DFT results

Formula; Symmetry; Functional; Volume [Å³ per atom]
1T-hafnium(IV) sulfide; P-3m1, #164; PET-MAD-S 1.6+D3(BJ) (machine-learned potential); 22.4
YPd2Al; P63/mmc; r²SCAN+SOC; 18.7
orthorhombic Br3Cl2Cs2ISn2; Amm2, #38; LDA; 36.6
monoclinic Cu8NbTaTi2; C2/m, #12; r²SCAN+D3(BJ)-ATM; 13.1